Q: What does r2SCAN+rVV10 give for Pmc21 AlGaN2 (010) on Pnma NiSi (011) (remark: an idealized interface; this method failed its lab check)?
A: The reciprocal of the frozen-ion interface capacitance per unit area is 0.0 m²/F and the EOT adder in the frozen-ion approximation is 0.0 Å.